Simulation summary

Compound & System & Method & Remark & Result \\
\hline
amorphous oxide with a metal composition of In:Ga:Zn = 1:4:1 & O atom (neighbours Zn at 1.97 Å (which has 4 O), Zn at 2.00 Å (5 O), Ga at 2.06 Å (5 O), In at 2.25 Å (5 O)), defect-free, quenched sample 6, rearranged to a lower-energy structure, broadened by 1 eV, energy axis aligned to the experimental ZnO peak & LAK with a full core hole on r2SCAN geometries & such values missed their lab check; a learned potential made the glass & X-ray absorption onset E$_{onset}$ at the O K edge (0.25 Mb criterion) 532.20 eV; centroid energy of the O K-edge absorption spectrum between 528 and 548 eV 538.40 eV; energy position of peak 1 of 2 in the O K-edge X-ray absorption near-edge structure 534.0 eV; photon energy of O K-edge absorption peak 2 of 2 537.6 eV \\
amorphous oxide with a metal composition of In:Ga:Zn = 2:1:3 & O atom (neighbours Zn at 1.91 Å (which has 4 O), Zn at 1.93 Å (4 O), Zn at 1.96 Å (4 O); 3.11 Å from the defect) at an O vacancy (charge +2; the missing O was bonded to 2 In and 2 Zn; nearest metals Zn at 1.8 Å, In at 2.6 Å, Zn at 2.6 Å, In at 2.7 Å and In at 3.4 Å), 1 eV broadening applied, energy calibrant: measured ZnO peak & r2SCAN with half a core hole & such values missed their lab check; a learned potential made the glass; includes a lasting rearrangement of the glass & X-ray absorption onset E$_{onset}$ at the O K edge (0.25 Mb criterion) 531.26 eV; centroid energy of the O K-edge absorption spectrum between 528 and 548 eV 538.70 eV; energy position of peak 1 of 3 in the O K-edge X-ray absorption near-edge structure 533.1 eV; photon energy of O K-edge absorption peak 2 of 3 536.1 eV; photon energy at the 3rd of 3 O K-edge absorption maxima 543.8 eV \\
amorphous GaZnO_x (Ga/Zn = 1/5) & O atom (neighbours Ga at 1.84 Å (which has 3 O), Zn at 1.98 Å (4 O), Zn at 2.01 Å (4 O), Zn at 2.26 Å (5 O); 2.86 Å from the defect) at an O vacancy (charge 0; the missing O was bonded to 2 Ga and 1 Zn; nearest metals Ga at 1.4 Å, Ga at 1.6 Å, Zn at 1.7 Å, Zn at 3.3 Å and Zn at 3.4 Å), 1 eV broadening applied, energy calibrant: measured ZnO peak & r2SCAN with a full core hole & such values missed their lab check; a learned potential made the glass & X-ray absorption onset E$_{onset}$ at the O K edge (0.25 Mb criterion) 531.97 eV; centroid energy of the O K-edge absorption spectrum between 528 and 548 eV 538.60 eV; energy position of peak 1 of 2 in the O K-edge X-ray absorption near-edge structure 534.8 eV; photon energy of O K-edge absorption peak 2 of 2 538.5 eV \\
amorphous In-Ga-Zn oxide (In:Ga:Zn = 1:3:2) & O atom (neighbours Ga at 1.83 Å (which has 4 O), Zn at 1.97 Å (4 O), In at 2.20 Å (6 O)), defect-free, quenched sample 8, 1 eV broadening, energy scale calibrated to ZnO's measured peak & r2SCAN with a full core hole & such values missed their lab check; a learned potential made the glass & X-ray absorption onset E$_{onset}$ at the O K edge (0.25 Mb criterion) 531.46 eV; centroid energy of the O K-edge absorption spectrum between 528 and 548 eV 538.51 eV; energy position of peak 1 of 3 in the O K-edge X-ray absorption near-edge structure 533.1 eV; photon energy of O K-edge absorption peak 2 of 3 536.1 eV; photon energy at the 3rd of 3 O K-edge absorption maxima 543.0 eV \\
amorphous oxide with a metal composition of In:Ga:Zn = 3:2:1 & O atom (neighbours Ga at 1.90 Å (which has 4 O), In at 2.28 Å (5 O), In at 2.34 Å (6 O), In at 2.35 Å (5 O); 2.48 Å from the defect) at an O vacancy (charge 0; the missing O was bonded to 4 In; nearest metals In at 1.7 Å, In at 2.1 Å, In at 2.1 Å, In at 2.3 Å and Ga at 3.3 Å), 1 eV broadening applied, energy calibrant: measured ZnO peak & LAK with a full core hole on r2SCAN geometries & such values missed their lab check; a learned potential made the glass & X-ray absorption onset E$_{onset}$ at the O K edge (0.25 Mb criterion) 531.25 eV; centroid energy of the O K-edge absorption spectrum between 528 and 548 eV 538.02 eV; energy position of peak 1 of 2 in the O K-edge X-ray absorption near-edge structure 534.1 eV; photon energy of O K-edge absorption peak 2 of 2 536.9 eV \\
amorphous oxide with a metal composition of In:Ga:Zn = 1:1:2 & O atom (of those within 4 Å) whose 1s level changes most at an O vacancy (charge +2) & r2SCAN with half a core hole & such values missed their lab check; a learned potential made the glass; some sites aren't minima in HSE06; most sites include a lasting rearrangement of the glass & ⟨E$_{onset}$⟩ of the O K edge (mean of 35 sites, σ$_{abs}$ = 0.25 Mb, broadening 1 eV, aligned to exp. ZnO peak) 531.71 eV; minimum O K-edge absorption onset over 35 sites (cross-section threshold 0.25 Mb, 1 eV broadening, calibrated to the measured ZnO peak) 530.66 eV; max E$_{onset}$ of the O K edge (35 sites, σ$_{abs}$ = 0.25 Mb, broadening 1 eV, aligned to exp. ZnO peak) 532.69 eV; 1σ dispersion in the onset position of the oxygen K absorption edge over 35 sites 0.56 eV; mean O K-edge absorption threshold energy over the 3 sites coordinated to 1 Ga and 2 Zn (defined at 0.25 Mb, 1 eV broadening, energy axis calibrated on the measured ZnO peak) 531.81 eV; mean O K-edge absorption threshold energy over the 5 sites coordinated to 1 Ga and 3 Zn (defined at 0.25 Mb, 1 eV broadening, energy axis calibrated on the measured ZnO peak) 532.32 eV \\
amorphous GaZnO_x (Ga/Zn = 1/1) & O atom (of a hydroxyl; neighbours Zn at 2.04 Å (which has 4 O), Zn at 2.08 Å (4 O), Zn at 2.15 Å (4 O); H at 0.983 Å; 0.98 Å from the defect) at interstitial H (charge +1; as a hydroxyl; nearest metals Zn at 2.4 Å, Zn at 2.5 Å, Zn at 2.5 Å, Ga at 3.0 Å and Zn at 3.0 Å), 1 eV broadening applied, energy calibrant: measured ZnO peak & r2SCAN with a full core hole & such values missed their lab check; a learned potential made the glass & X-ray absorption onset E$_{onset}$ at the O K edge (0.25 Mb criterion) 533.92 eV; centroid energy of the O K-edge absorption spectrum between 528 and 548 eV 539.08 eV; energy position of peak 1 of 2 in the O K-edge X-ray absorption near-edge structure 537.1 eV; photon energy of O K-edge absorption peak 2 of 2 540.8 eV \\
amorphous InZnO_x (In/Zn = 1/1) & O atom (neighbours Zn at 2.02 Å (which has 4 O), In at 2.12 Å (5 O), In at 2.16 Å (5 O), Zn at 2.26 Å (4 O); 1.61 Å from the defect) at an O vacancy (charge +2; the missing O was bonded to 2 In and 2 Zn; nearest metals Zn at 2.1 Å, Zn at 2.2 Å, In at 2.3 Å, In at 2.8 Å and In at 3.3 Å), 1 eV broadening applied, energy calibrant: measured ZnO peak & r2SCAN with a full core hole & such values missed their lab check; a learned potential made the glass & X-ray absorption onset E$_{onset}$ at the O K edge (0.25 Mb criterion) 531.63 eV; centroid energy of the O K-edge absorption spectrum between 528 and 548 eV 538.07 eV; energy position of peak 1 of 3 in the O K-edge X-ray absorption near-edge structure 533.0 eV; photon energy of O K-edge absorption peak 2 of 3 535.8 eV; photon energy at the 3rd of 3 O K-edge absorption maxima 538.5 eV \\
amorphous InGaZnO$_4$ generated with a cooling rate of 270 K/ps & O atom (neighbours Ga at 1.84 Å (which has 4 O), In at 2.10 Å (5 O), In at 2.13 Å (6 O)), quenched, defect-free, sample ID 8, 1 eV broadening applied, energy calibrant: measured ZnO peak & r2SCAN with a full core hole & such values missed their lab check; a learned potential made the glass & X-ray absorption onset E$_{onset}$ at the O K edge (0.25 Mb criterion) 531.73 eV; centroid energy of the O K-edge absorption spectrum between 528 and 548 eV 538.53 eV; energy position of peak 1 of 3 in the O K-edge X-ray absorption near-edge structure 533.5 eV; photon energy of O K-edge absorption peak 2 of 3 536.4 eV; photon energy at the 3rd of 3 O K-edge absorption maxima 540.1 eV \\
amorphous InZnO_x (In/Zn = 1/3) & O atom (neighbours Zn at 1.98 Å (which has 4 O), Zn at 2.04 Å (4 O), In at 2.20 Å (6 O), In at 2.24 Å (5 O)), quenched, defect-free, sample ID 6, 1 eV broadening applied, energy calibrant: measured ZnO peak & r2SCAN with half a core hole & such values missed their lab check; a learned potential made the glass & X-ray absorption onset E$_{onset}$ at the O K edge (0.25 Mb criterion) 531.49 eV; centroid energy of the O K-edge absorption spectrum between 528 and 548 eV 538.43 eV; energy position of peak 1 of 2 in the O K-edge X-ray absorption near-edge structure 533.3 eV; photon energy of O K-edge absorption peak 2 of 2 536.9 eV \\
amorphous In-Ga-Zn oxide (In:Ga:Zn = 2:2:1) & hydroxyl's O at interstitial H (charge +1) & r2SCAN with half a core hole & such values missed their lab check; a learned potential made the glass; some sites include a lasting rearrangement of the glass & ⟨E$_{onset}$⟩ of the O K edge (mean of 33 sites, σ$_{abs}$ = 0.25 Mb, broadening 1 eV, aligned to exp. ZnO peak) 533.63 eV; minimum O K-edge absorption onset over 33 sites (cross-section threshold 0.25 Mb, 1 eV broadening, calibrated to the measured ZnO peak) 532.42 eV; max E$_{onset}$ of the O K edge (33 sites, σ$_{abs}$ = 0.25 Mb, broadening 1 eV, aligned to exp. ZnO peak) 535.08 eV; 1σ dispersion in the onset position of the oxygen K absorption edge over 33 sites 0.61 eV; mean O K-edge absorption onset over the 3 sites bonded to 2 Ga (cross-section threshold 0.25 Mb, 1 eV broadening, calibrated to the measured ZnO peak) 534.53 eV \\
amorphous InZnO_x (In/Zn = 2/1) & O atom (neighbours Zn at 1.97 Å (which has 4 O), In at 2.20 Å (5 O), In at 2.27 Å (7 O), In at 2.37 Å (6 O); 2.76 Å from the defect) at an O vacancy (charge +2; the missing O was bonded to 3 In; nearest metals In at 2.1 Å, In at 2.6 Å, In at 3.4 Å, In at 3.5 Å and In at 3.5 Å), 1 eV broadening applied, energy calibrant: measured ZnO peak & LAK with a full core hole on r2SCAN geometries & such values missed their lab check; a learned potential made the glass & X-ray absorption onset E$_{onset}$ at the O K edge (0.25 Mb criterion) 531.30 eV; centroid energy of the O K-edge absorption spectrum between 528 and 548 eV 537.89 eV; energy position of peak 1 of 2 in the O K-edge X-ray absorption near-edge structure 533.3 eV; photon energy of O K-edge absorption peak 2 of 2 537.2 eV \\
amorphous In-Ga-Zn oxide (In:Ga:Zn = 2:1:2) & O atom (neighbours In at 2.07 Å (which has 5 O), In at 2.08 Å (5 O), In at 2.09 Å (5 O)), defect-free, quenched sample 5, 1 eV broadening, energy scale calibrated to ZnO's measured peak & r2SCAN with half a core hole & such values missed their lab check; a learned potential made the glass & X-ray absorption onset E$_{onset}$ at the O K edge (0.25 Mb criterion) 531.13 eV; centroid energy of the O K-edge absorption spectrum between 528 and 548 eV 538.80 eV; energy position of peak 1 of 3 in the O K-edge X-ray absorption near-edge structure 533.0 eV; photon energy of O K-edge absorption peak 2 of 3 539.3 eV; photon energy at the 3rd of 3 O K-edge absorption maxima 546.0 eV \\
amorphous In-Ga oxide (In:Ga = 1:1) & O atom (neighbours Ga at 1.95 Å (which has 6 O), Ga at 2.00 Å (5 O), Ga at 2.02 Å (5 O), In at 2.33 Å (6 O)), defect-free, quenched sample 5, 1 eV broadening, energy scale calibrated to ZnO's measured peak & r2SCAN with a full core hole & such values missed their lab check; a learned potential made the glass & X-ray absorption onset E$_{onset}$ at the O K edge (0.25 Mb criterion) 532.63 eV; centroid energy of the O K-edge absorption spectrum between 528 and 548 eV 538.74 eV; energy position of peak 1 of 3 in the O K-edge X-ray absorption near-edge structure 534.8 eV; photon energy of O K-edge absorption peak 2 of 3 537.1 eV; photon energy at the 3rd of 3 O K-edge absorption maxima 540.0 eV \\
amorphous In-Ga oxide (In:Ga = 1:5) & O atom (neighbours Ga at 1.85 Å (which has 4 O), Ga at 1.91 Å (5 O), Ga at 1.97 Å (4 O)), defect-free, quenched sample 2, 1 eV broadening, energy scale calibrated to ZnO's measured peak & LAK with a full core hole on r2SCAN geometries & such values missed their lab check; a learned potential made the glass & X-ray absorption onset E$_{onset}$ at the O K edge (0.25 Mb criterion) 532.67 eV; centroid energy of the O K-edge absorption spectrum between 528 and 548 eV 538.58 eV; energy position E$_{max}$ of the only O K-edge XAS maximum 534.7 eV \\
amorphous oxide with a metal composition of In:Ga:Zn = 2:3:1 & O atom (neighbours Zn at 1.97 Å (which has 5 O), Ga at 1.98 Å (5 O), In at 2.24 Å (5 O), In at 2.41 Å (5 O)), quenched, defect-free, sample ID 4, 1 eV broadening applied, energy calibrant: measured ZnO peak & r2SCAN with a full core hole & such values missed their lab check; a learned potential made the glass & X-ray absorption onset E$_{onset}$ at the O K edge (0.25 Mb criterion) 531.60 eV; centroid energy of the O K-edge absorption spectrum between 528 and 548 eV 538.47 eV; energy position of peak 1 of 4 in the O K-edge X-ray absorption near-edge structure 533.2 eV; photon energy of O K-edge absorption peak 2 of 4 537.0 eV; photon energy at the 3rd of 4 O K-edge absorption maxima 538.8 eV; O K-edge XAS peak position (4th of 4 peaks) 544.7 eV \\
amorphous oxide with a metal composition of In:Ga:Zn = 1:2:1 & O atom (neighbours Ga at 2.00 Å (which has 6 O), Zn at 2.02 Å (4 O), In at 2.19 Å (6 O), In at 2.19 Å (5 O)), quenched, defect-free, sample ID 8, 1 eV broadening applied, energy calibrant: measured ZnO peak & LAK with a full core hole on r2SCAN geometries & such values missed their lab check; a learned potential made the glass & X-ray absorption onset E$_{onset}$ at the O K edge (0.25 Mb criterion) 532.11 eV; centroid energy of the O K-edge absorption spectrum between 528 and 548 eV 538.34 eV; energy position of peak 1 of 3 in the O K-edge X-ray absorption near-edge structure 534.5 eV; photon energy of O K-edge absorption peak 2 of 3 538.1 eV; photon energy at the 3rd of 3 O K-edge absorption maxima 540.0 eV \\
amorphous InGaO_x (In/Ga = 1/2) & O atom (of a hydroxyl; neighbours Ga at 1.85 Å (which has 4 O), In at 2.20 Å (6 O); H at 1.003 Å; 1.0 Å from the defect) at interstitial H (charge +1; as a hydroxyl; nearest metals Ga at 2.4 Å, Ga at 2.5 Å, In at 2.6 Å, Ga at 2.9 Å and In at 3.3 Å), 1 eV broadening applied, energy calibrant: measured ZnO peak & LAK with a full core hole on r2SCAN geometries & such values missed their lab check; a learned potential made the glass; includes a lasting rearrangement of the glass & X-ray absorption onset E$_{onset}$ at the O K edge (0.25 Mb criterion) 533.36 eV; centroid energy of the O K-edge absorption spectrum between 528 and 548 eV 539.59 eV; energy position of peak 1 of 3 in the O K-edge X-ray absorption near-edge structure 534.9 eV; photon energy of O K-edge absorption peak 2 of 3 539.0 eV; photon energy at the 3rd of 3 O K-edge absorption maxima 542.9 eV \\
amorphous oxide with a metal composition of In:Ga:Zn = 2:1:1 & O atom (neighbours Ga at 1.83 Å (which has 4 O), In at 2.19 Å (5 O), In at 2.21 Å (6 O), In at 2.58 Å (6 O)), quenched, defect-free, sample ID 5, 1 eV broadening applied, energy calibrant: measured ZnO peak & LAK with a full core hole on r2SCAN geometries & such values missed their lab check; a learned potential made the glass & X-ray absorption onset E$_{onset}$ at the O K edge (0.25 Mb criterion) 532.05 eV; centroid energy of the O K-edge absorption spectrum between 528 and 548 eV 538.18 eV; energy position of peak 1 of 3 in the O K-edge X-ray absorption near-edge structure 533.6 eV; photon energy of O K-edge absorption peak 2 of 3 536.8 eV; photon energy at the 3rd of 3 O K-edge absorption maxima 542.4 eV \\
amorphous GaZnO_x (Ga/Zn = 5/1) & O atom (neighbours Ga at 1.88 Å (which has 4 O), Ga at 1.98 Å (4 O), Zn at 2.00 Å (4 O)), quenched, defect-free, sample ID 8, 1 eV broadening applied, energy calibrant: measured ZnO peak & r2SCAN with half a core hole & such values missed their lab check; a learned potential made the glass & X-ray absorption onset E$_{onset}$ at the O K edge (0.25 Mb criterion) 532.43 eV; centroid energy of the O K-edge absorption spectrum between 528 and 548 eV 538.93 eV; energy position of peak 1 of 3 in the O K-edge X-ray absorption near-edge structure 534.9 eV; photon energy of O K-edge absorption peak 2 of 3 538.7 eV; photon energy at the 3rd of 3 O K-edge absorption maxima 543.5 eV \\
amorphous In-Ga-Zn oxide (In:Ga:Zn = 3:1:2) & O atom (of a hydroxyl; neighbours Zn at 2.11 Å (which has 4 O), In at 2.17 Å (5 O), In at 2.34 Å (6 O); H at 0.980 Å; 0.98 Å from the defect) at interstitial H (charge +1; as a hydroxyl; nearest metals Zn at 2.4 Å, In at 2.5 Å, Zn at 2.7 Å, In at 2.8 Å and Ga at 2.8 Å), 1 eV broadening, energy scale calibrated to ZnO's measured peak & r2SCAN with a full core hole & such values missed their lab check; a learned potential made the glass & X-ray absorption onset E$_{onset}$ at the O K edge (0.25 Mb criterion) 533.69 eV; centroid energy of the O K-edge absorption spectrum between 528 and 548 eV 538.77 eV; energy position of peak 1 of 2 in the O K-edge X-ray absorption near-edge structure 535.8 eV; photon energy of O K-edge absorption peak 2 of 2 538.2 eV \\
amorphous Ga-Zn oxide (Ga:Zn = 2:1) & O atom (neighbours Ga at 1.82 Å (which has 4 O), Zn at 1.93 Å (4 O), Zn at 1.94 Å (4 O)), defect-free, quenched sample 2, 1 eV broadening, energy scale calibrated to ZnO's measured peak & r2SCAN with a full core hole & such values missed their lab check; a learned potential made the glass & X-ray absorption onset E$_{onset}$ at the O K edge (0.25 Mb criterion) 532.41 eV; centroid energy of the O K-edge absorption spectrum between 528 and 548 eV 538.38 eV; energy position of peak 1 of 2 in the O K-edge X-ray absorption near-edge structure 535.5 eV; photon energy of O K-edge absorption peak 2 of 2 542.5 eV \\
amorphous GaZnO_x (Ga/Zn = 1/2) & O atom (neighbours Ga at 1.86 Å (which has 4 O), Ga at 1.91 Å (4 O), Zn at 2.05 Å (4 O), Zn at 2.05 Å (4 O); 3.43 Å from the defect) at an O vacancy (charge +2; the missing O was bonded to 1 Ga and 2 Zn; nearest metals Zn at 2.5 Å, Zn at 2.5 Å, Ga at 2.9 Å, Ga at 3.1 Å and Ga at 3.4 Å), 1 eV broadening applied, energy calibrant: measured ZnO peak & r2SCAN with a full core hole & such values missed their lab check; a learned potential made the glass; includes a lasting rearrangement of the glass & X-ray absorption onset E$_{onset}$ at the O K edge (0.25 Mb criterion) 532.97 eV; centroid energy of the O K-edge absorption spectrum between 528 and 548 eV 539.08 eV; energy position of peak 1 of 2 in the O K-edge X-ray absorption near-edge structure 536.0 eV; photon energy of O K-edge absorption peak 2 of 2 537.9 eV \\
amorphous InZnO_x (In/Zn = 5/1) & O atom (neighbours In at 2.14 Å (which has 6 O), In at 2.15 Å (5 O), In at 2.15 Å (6 O), In at 2.17 Å (6 O)), defect-free, quenched sample 7, rearranged to a lower-energy structure, broadened by 1 eV, energy axis aligned to the experimental ZnO peak & r2SCAN with half a core hole & such values missed their lab check; a learned potential made the glass & X-ray absorption onset E$_{onset}$ at the O K edge (0.25 Mb criterion) 531.76 eV; centroid energy of the O K-edge absorption spectrum between 528 and 548 eV 538.79 eV; energy position of peak 1 of 4 in the O K-edge X-ray absorption near-edge structure 533.4 eV; photon energy of O K-edge absorption peak 2 of 4 535.8 eV; photon energy at the 3rd of 4 O K-edge absorption maxima 540.4 eV; O K-edge XAS peak position (4th of 4 peaks) 543.6 eV \\
Ga$_2$O$_3$ in the amorphous phase & O atom (neighbours Ga at 1.82 Å (which has 4 O), Ga at 1.93 Å (5 O), Ga at 1.95 Å (5 O)), quenched, defect-free, sample ID 8, 1 eV broadening applied, energy calibrant: measured ZnO peak & r2SCAN with a full core hole & such values missed their lab check; a learned potential made the glass & X-ray absorption onset E$_{onset}$ at the O K edge (0.25 Mb criterion) 532.55 eV; centroid energy of the O K-edge absorption spectrum between 528 and 548 eV 539.03 eV; energy position of peak 1 of 3 in the O K-edge X-ray absorption near-edge structure 535.6 eV; photon energy of O K-edge absorption peak 2 of 3 539.5 eV; photon energy at the 3rd of 3 O K-edge absorption maxima 542.6 eV \\
amorphous InZnO_x (In/Zn = 1/2) & O atom (neighbours Zn at 1.97 Å (which has 4 O), Zn at 2.03 Å (4 O), In at 2.11 Å (5 O), In at 2.31 Å (6 O); 2.23 Å from the defect) at an O vacancy (charge +2; the missing O was bonded to 2 In and 2 Zn; nearest metals Zn at 1.7 Å, In at 2.2 Å, In at 2.3 Å, Zn at 2.9 Å and Zn at 3.2 Å), 1 eV broadening applied, energy calibrant: measured ZnO peak & r2SCAN with a full core hole & such values missed their lab check; a learned potential made the glass & X-ray absorption onset E$_{onset}$ at the O K edge (0.25 Mb criterion) 531.77 eV; centroid energy of the O K-edge absorption spectrum between 528 and 548 eV 538.29 eV; energy position of peak 1 of 4 in the O K-edge X-ray absorption near-edge structure 534.1 eV; photon energy of O K-edge absorption peak 2 of 4 537.8 eV; photon energy at the 3rd of 4 O K-edge absorption maxima 542.9 eV; O K-edge XAS peak position (4th of 4 peaks) 546.2 eV \\
amorphous InGaO_x (In/Ga = 2/1) & hydroxyl's O at interstitial H (charge +1) & r2SCAN with a full core hole & such values missed their lab check; a learned potential made the glass; some sites include a lasting rearrangement of the glass & ⟨E$_{onset}$⟩ of the O K edge (mean of 33 sites, σ$_{abs}$ = 0.25 Mb, broadening 1 eV, aligned to exp. ZnO peak) 533.42 eV; minimum O K-edge absorption onset over 33 sites (cross-section threshold 0.25 Mb, 1 eV broadening, calibrated to the measured ZnO peak) 532.59 eV; max E$_{onset}$ of the O K edge (33 sites, σ$_{abs}$ = 0.25 Mb, broadening 1 eV, aligned to exp. ZnO peak) 534.40 eV; 1σ dispersion in the onset position of the oxygen K absorption edge over 33 sites 0.43 eV; mean O K-edge absorption onset over the 7 sites bonded to 2 In (cross-section threshold 0.25 Mb, 1 eV broadening, calibrated to the measured ZnO peak) 532.92 eV; mean O K-edge absorption threshold energy over the 4 sites coordinated to 2 In and 1 Ga (defined at 0.25 Mb, 1 eV broadening, energy axis calibrated on the measured ZnO peak) 533.48 eV \\
amorphous oxide with a metal composition of In:Ga:Zn = 4:2:3 & O atom (neighbours Zn at 1.91 Å (which has 4 O), Zn at 1.94 Å (4 O), In at 2.01 Å (5 O); 3.25 Å from the defect) at an O vacancy (charge +2; the missing O was bonded to 1 In, 1 Ga and 1 Zn; nearest metals Zn at 2.2 Å, In at 2.2 Å, Ga at 2.3 Å, Zn at 3.3 Å and In at 3.4 Å), 1 eV broadening applied, energy calibrant: measured ZnO peak & r2SCAN with half a core hole & such values missed their lab check; a learned potential made the glass & X-ray absorption onset E$_{onset}$ at the O K edge (0.25 Mb criterion) 530.97 eV; centroid energy of the O K-edge absorption spectrum between 528 and 548 eV 538.55 eV; energy position of peak 1 of 3 in the O K-edge X-ray absorption near-edge structure 534.2 eV; photon energy of O K-edge absorption peak 2 of 3 537.4 eV; photon energy at the 3rd of 3 O K-edge absorption maxima 539.5 eV \\
amorphous oxide with a metal composition of In:Ga:Zn = 3:1:1 & O atom (of a hydroxyl; neighbours In at 2.18 Å (which has 6 O), In at 2.23 Å (5 O), In at 2.32 Å (5 O); H at 0.998 Å; 1.0 Å from the defect) at interstitial H (charge +1; as a hydroxyl; nearest metals In at 2.6 Å, Ga at 2.7 Å, In at 2.7 Å, In at 2.9 Å and In at 3.0 Å), 1 eV broadening applied, energy calibrant: measured ZnO peak & r2SCAN with a full core hole & such values missed their lab check; a learned potential made the glass & X-ray absorption onset E$_{onset}$ at the O K edge (0.25 Mb criterion) 533.23 eV; centroid energy of the O K-edge absorption spectrum between 528 and 548 eV 539.50 eV; energy position of peak 1 of 3 in the O K-edge X-ray absorption near-edge structure 534.4 eV; photon energy of O K-edge absorption peak 2 of 3 537.9 eV; photon energy at the 3rd of 3 O K-edge absorption maxima 539.6 eV \\